First-principles data

formula  space group  method  remark  enthalpy of mixing ΔH_mix from the C2/m end members V₂MoTe₆ and Ti₂MoTe₆ [meV/atom]
TiVMoTe₆  Cm  MACE-MPA-0 (machine-learned potential)  doubtful: it includes the strain energy of another functional's geometry  15.97